Calculated properties

With DFT-PBEsol, we obtain for randomly placed interstitial O atoms in Mo (Im-3m) (6.0 per 100 lattice sites) (remark: not fully relaxed) a typical O–O NN distance of 3.38 Å, a typical separation of O from its nearest Mo neighbour of 1.97 Å and a typical Mo–Mo NN distance of 2.62 Å.
Calculations on gaseous Ir(PH3)⁺ (triplet, cation of: (phosphine)iridium) with ωB97M-V//ωB97X-D3(BJ) (remark: the singlet is spin-contaminated, so the true gap is probably about twice this) yield a ΔE(triplet → singlet) excluding zero-point energy of 0.24 eV.
With rev-vdW-DF2, we obtain for the reaction acac* + CH3OH* → Hacac* + CH3O* on Rh(111) (Hacac: acetylacetone (enol), acac: acetylacetonate) (remark: not checked against measurements) a reaction energy relative to isolated adsorbed species, without coadsorbate interactions of -0.09 eV.
With HSE06 ΔSCF on r2SCAN geometries, we obtain for silicon-site arsenic paired with a hydrogen interstitial defect in low quartz (SiO2) (charge 0, atom: O with 1 H at 0.97 Å and 1 Si at 1.60 Å, 1.0 Å from the defect) (remark: such values missed their lab check) an O 1s core-level binding energy shift from the defect-free crystal of -0.64 eV.
Calculations on the gas-phase dissociation Ti(vinyl)Cl3 → Ti(vinyl)Cl2 + Cl with PBE0-D3(BJ)//ωB97X-D3(BJ) (remark: not checked against measurements) yield a bond strength (BDE, 0 K) of 3.96 eV.
Calculations on the reaction AsH2C(CH3)3(g) → AsHC(CH3)3* + H* (dissociative adsorption) at two neighbouring rebonded atoms at a step's foot (bare Si and bare Si) on otherwise H-covered Si(001)-2×1 with rebonded SB steps (4.73 nm² cell) with rev-vdW-DF2//r2SCAN+rVV10 (remark: not checked against measurements) yield an E_ads of the unreacted molecule (negative = bound) of -1.34 eV and a reaction energy relative to the separated reactants of -2.90 eV.
Calculations on a perovskite superlattice with SrTiO3 and CaZrO3 layered parallel to the (111) plane (3 and 1 cation planes in turn, stress-free, space group R3, pseudocubic axes a ≤ b ≤ c) with DFT (LDA) (remark: not checked against measurements) yield an a-axis lattice constant of 3.896 Å, a lattice parameter b of 3.896 Å, a lattice parameter c of 3.896 Å, a volume per formula unit of 59.12 Å3, a mean interoctahedral B–X–B bond angle of 161.6 degrees and a largest absolute difference between a cell angle and 90° of 0.2 degrees.
With ωB97M-V//ωB97X-D3(BJ), we obtain for the gas-phase dissociative electron attachment e⁻ + tBuBr → CH3CBr(CH2)CH3⁻ (as loosely held pieces) + H (parent molecule: tert-butyl bromide) (remark: not checked against measurements) a thermodynamic threshold (T = 0 K) of 0.89 eV.